Simulation summary

formula & space group & method & direction-averaged hole mass mh (harmonic mean) [m_0] \\
\hline
trigonal Al6PAs2Sb3 & P3m1, No. 156 & r2SCAN & 0.278 \\